monoclinic hafnia (P2_1/c, #14), nearest-neighbor Ca_{Hf}–Zr_{Hf} pair, charge -1, spin 1/2, about C1 symmetry, nucleus: Hf with 7 O at 2.03 to 2.27 Å, 3.99 Å from the atom with the most spin by r2SCAN on HSE06 geometries (remark: this charge is never the stable one; the isotropic part lacks core polarization) -> isotropic hyperfine coupling constant of ¹⁷⁷Hf 5.61 MHz, ¹⁷⁷Hf dipolar HFC A_dip (A∥ = A_iso + 2A_dip) 3.67 MHz
Ir(MeCp)(chd) adsorbed on Ir(211) precovered with 7.7 CO per nm², 1.82 nm² cell, chd: 1,3-cyclohexadiene by optB88-vdW//rev-vdW-DF2 (remark: the same calculation in rev-vdW-DF2 missed its lab check on clean surfaces; an adsorbate's ring lies on the surface, and has nearly left its metal) -> E_ads (negative if bound) -1.60 eV
Nb2N (P-31m), Cl trapped at a vacancy of N, the lowest of the inequivalent N sites, Cl next to 6 Nb by r²SCAN (remark: rough, from a coarse k-mesh) -> relaxation volume ΔV_rel 11.6 Å^3
amorphous SiBCN with 8 at.% H (Si28B24N54C8H10 model), one NO molecule, at one cell's bottleneck, in a ring of 5 Si, 2 B and 7 N atoms, centred 1.27 Å from the nearest atom of the undisturbed glass, closest contact N to H 2.08 Å by rev-vdW-DF2 on r2SCAN+rVV10 geometries (remark: not checked against measurements; the glass is a bond-switching model; the search can miss sites where the gas takes an electron or reacts; for the intact gas, which may also react with the glass) -> Ea for permeation (highest transition state on the easiest route through the glass vs. the free gas) 0.79 eV
Sb_Sc defect in the topmost plane of the Sc-terminated (010) surface of ScSi, setting with b > a > c, off-site relaxation of Sb by RPBE on rescaled rev-vdW-DF2 geometries (remark: the same calculation in rev-vdW-DF2 missed its lab check on pure metals; metastable, as the impurity lies lower away from the site) -> substitution energy of Sb for Sc (Sb referenced to gas-phase SbH3 minus 3/2 H2, Sc to solid Sc) 0.81 eV, segregation energy relative to the equivalent site 4.8 Å below the surface (negative if this site is favored) -1.35 eV
the gas-phase dissociation YCl2(NMe2) → YCl2 + NMe2 by PBE0-D3(BJ)//ωB97X-D3(BJ) (remark: not checked against measurements) -> bond cleavage energy at 0 K 3.67 eV
amorphous InGaZnO_x (In/Ga/Zn molar ratio 5/1/6), In atom (bonded to 5 O; to 6 O without the defect; 2.47 Å from the defect) at an O vacancy holding one H (charge +1; as H on metal; the missing O was bonded to 2 In and 2 Zn; nearest metals Zn at 1.7 Å, In at 2.0 Å, In at 2.6 Å, Zn at 2.8 Å and Zn at 3.0 Å) by HSE06 on r2SCAN geometries (remark: such values missed their lab check, which had only other elements; a learned potential made the glass) -> quadrupole coupling constant C_Q of ¹¹⁵In 231 MHz
N grain-boundary diffusion in bcc Mo, Σ9 (114)/[1-10] symmetric tilt boundary by RPBE (remark: the same calculation in r2SCAN missed its lab check) -> substitutional N energy relative to the most stable N site there 1.41 eV, energy of the N interstitial relative to the lowest-energy N configuration there 0.00 eV
single sodium adatom on a bare RuAl(110) surface by transition-state theory on r2SCAN+rVV10 with rev-vdW-DF2's prefactor (remark: this method missed its lab check on barriers; the program warned about an electronic state; the slab's magnetism may be an artefact; the prefactor is assumed, and may be tenfold off; only a scale, as the barrier is under 3 kT) -> k_hop per path along the easiest direction (T = 25 °C) 1.1e+11 s⁻¹, k_hop per path along the easiest direction (T = 100 °C) 1.9e+11 s⁻¹, k_hop per path along the easiest direction (T = 250 °C) 3.7e+11 s⁻¹, k_hop per path along the easiest direction (T = 400 °C) 5.3e+11 s⁻¹
amorphous In-Zn mixed oxide with a molar In-to-Zn ratio of 5:1, O atom (neighbours In at 2.06 Å (which has 5 O), In at 2.10 Å (5 O), In at 2.15 Å (6 O)), quenched sample no. 3, free of defects, convolved with a 1 eV broadening function, energies calibrated on the observed peak of ZnO by LAK with a full core hole on r2SCAN geometries (remark: such values missed their lab check; a learned potential made the glass) -> oxygen K-edge photoabsorption onset (defined by σ reaching 0.25 Mb) 530.99 eV, centre of gravity of the oxygen K-edge X-ray absorption spectrum over 528–548 eV 538.17 eV, O K-edge XAS peak position (1st of 3 peaks) 532.7 eV, hν at the 2nd of 3 O K-edge absorption maxima 537.9 eV, energy of the 3rd of 3 absorption maxima at the oxygen K edge 541.3 eV
tantalum nitride (P-6m2, #187), Cl trapped at a vacancy of Ta by PBEsol on rescaled r2SCAN geometries (remark: not checked against measurements; the small cell strains the interstitial, raising its energy) -> common logarithm of the vacancy content per matrix atom that puts half of the Cl in Cl–vacancy complexes at 100 °C -81.4, common logarithm of the vacancy content per matrix atom that puts half of the Cl in Cl–vacancy complexes at 400 °C -45.3, common logarithm of the vacancy content per matrix atom that puts half of the Cl in Cl–vacancy complexes at 800 °C -28.5
amorphous In-Zn mixed oxide with a molar In-to-Zn ratio of 1:1, O atom (bonded to 1 In and 3 Zn at 1.97 to 2.23 Å), defect-free, melt-quenched sample 5 by LAK on r2SCAN geometries (remark: such values missed their lab check; a learned potential made the glass) -> ¹⁷O quadrupole coupling constant (C_Q) -1.70 MHz
platinum (111) with 1/4 ML of oxygen adsorbed in fcc hollows (2×2), reaction Pt(MeCp)Me3 → C9H15Pt* + H* (dissociative adsorption), 1.07 nm² surface cell by r2SCAN+rVV10 (remark: its electronic state is in doubt) -> qB(reacting Pt, TS) 0.00 e, qB(reacting C, TS) -0.07 e, qB(reacting H, TS) 0.07 e
hafnium silicate (I4_1/amd, #141), Fe_{Hf}, total magnetic moment 7 μB for q = +1 and 6 μB for q = 0, metastable configuration at q = 0 by HSE -> donor level (1+/0) above Ev 0.47 eV, donor level (1+/0) below Ec 6.77 eV
FeCl2(10-14), reaction Fe(NH3)2* + 2 Cl* → Fe vacancy + FeCl2(NH3)2(g) at a top Fe atom (originally bonded to 5 Cl), 1.50 nm² cell by rev-vdW-DF2//r2SCAN+rVV10 (remark: not checked against measurements; includes a rearrangement of the surface; its electronic state is in doubt; the vacancy's form may be peculiar to r2SCAN+rVV10) -> energy to desorb the etch product 1.30 eV
2H-aluminum nitride, nearest-neighbor Si_{Al}–Ti_{Al} pair, minimum-energy configuration at every charge state by r²SCAN (remark: not checked against measurements) -> lowest eigenvalue of the elastic dipole tensor in charge state +1, with the Fermi level at the VBM (positive for lattice expansion) -1.5 eV, intermediate principal value of the force dipole tensor (elastic dipole, positive for dilation of the crystal) in the +1 charge state, EF at the valence band top 1.8 eV, maximum principal elastic dipole, charge +1, EF − E_VBM = 0 (positive for expansion) 4.6 eV
amorphous Ga-Zn mixed oxide with a molar Ga-to-Zn ratio of 2:1, O atom (bonded to 2 Ga and 1 Zn; 2.99 Å from the defect) at an O vacancy (charge 0; the missing O was bonded to 2 Ga and 2 Zn; nearest metals Zn at 2.1 Å, Ga at 2.2 Å, Ga at 2.2 Å, Zn at 2.3 Å and Ga at 3.5 Å) by LAK on r2SCAN geometries (remark: such values missed their lab check; a learned potential made the glass) -> ¹⁷O quadrupole coupling constant (C_Q) 4.13 MHz
low-density amorphous InGaZnO4 (5.24 g/cm³), O atom (bonded to 2 In and 1 Ga; to 3 In and 1 Ga without the defect; 2.87 Å from the defect) at an O vacancy with one H 3.9 Å away (charge -1; as H on metal; the missing O was bonded to 2 In and 1 Ga; the metals nearest to the vacant site are In at 1.6 Å, In at 2.0 Å, In at 2.9 Å, In at 3.5 Å and Ga at 3.5 Å) by HSE06 on r2SCAN geometries (remark: such values missed their lab check; a learned potential made the glass; metals trap two of the electrons, and in HSE06 such forms are almost never as stable as charge +1) -> ¹⁷O quadrupole coupling constant (C_Q) 4.69 MHz
ZnSe:Cl (F-43m, N_Cl = 6.9×10²⁰ cm⁻³, 3.12% of Se sites), without spin-orbit coupling, periodic arrangement of neutral dopant atoms, undoped bulk r2SCAN cell dimensions by HSE06 on r2SCAN geometries (remark: not checked against measurements; the sampled k-points may miss some valleys) -> EF − E_CBM 1.175 eV
amorphous InGaZnO_x (In/Ga/Zn molar ratio 1/1/4), O atom (bonded to 1 In and 3 Zn; 2.84 Å from the defect) at an O vacancy with one H 4.2 Å away (charge -1; as H on metal; the missing O was bonded to 1 In and 3 Zn; the metals nearest to the vacant site are Ga at 1.5 Å, In at 1.8 Å, Zn at 2.5 Å, Zn at 2.6 Å and Zn at 3.3 Å) by r²SCAN (remark: such values missed their lab check; a learned potential made the glass; metals trap two of the electrons, and in HSE06 such forms are almost never as stable as charge +1) -> ¹⁷O quadrupole coupling constant (C_Q) -1.71 MHz, quadrupolar asymmetry 0.80
Si-N bond scission by aqueous HF in Si(NH2)2(OH)-NHSiH3 (a model cluster for Si3N4), etchant at 1 mol/L, no additional explicit waters, associative path by LC-ωPBE-D3(BJ)/SMD//B3LYP-D4 (remark: this method missed its lab check; probably overstates the barrier, as another protonated group would leave first; ωB97M-V's Si-N barriers are far below those from measured etch rates) -> Gibbs free energy barrier at 25 °C (largest rise from the reactants or any preceding minimum) 113.9 kJ mol⁻¹, log10 of the Eyring rate constant per bond (s⁻¹) at 25 °C and 1 M etchant -7.2
copper dialuminide (I4/mcm, #140), free-standing 1.1 nm thick (100) film, 11 atomic planes, both surfaces truncated at the Al plane 1.09 Å above the next Al plane, ordered array of 3.5 F adatoms per nm² on the upper surface by RPBE on rescaled r2SCAN geometries (remark: this method missed its lab check on elements' work functions; partly reconstructed from the ideal cut) -> electron work function W, mean of the top and bottom sides 4.81 eV
Cl transfer to the surface (MoOCl* → MoO* + Cl*) on the Si-terminated Mo3Si(110) slab with a preadsorbed O layer of 11.8 atoms nm⁻², surface cell area 1.35 nm² by harmonic transition-state theory on rev-vdW-DF2 (remark: this method missed its lab check on clean surfaces' barriers; the surface itself rearranges; the layer rearranges into a higher form than its reference, and a lower one may exist; the layer has a lower arrangement that the search missed; the barrier may be too high, as the path starts above the reactants' lowest state) -> log10 k_fwd (s⁻¹) at 200 °C -5.5, log10 k_fwd (s⁻¹) at 300 °C -2.4, log10 k_fwd (s⁻¹) at 400 °C -0.2
substitutional Sb at the Si site 2.6 Å below the Si/Ti-terminated Ti5Si3(0001) surface by r2SCAN+rVV10 on rescaled rev-vdW-DF2 geometries (remark: the same calculation in rev-vdW-DF2 missed its lab check on pure metals; the slab may have a lower magnetic state) -> substitution energy of Sb for Si (Sb referenced to gas-phase SbH3 minus 3/2 H2, Si to solid Si) -0.43 eV, segregation energy relative to the equivalent site 5.1 Å below the surface (negative if this site is favored) -0.02 eV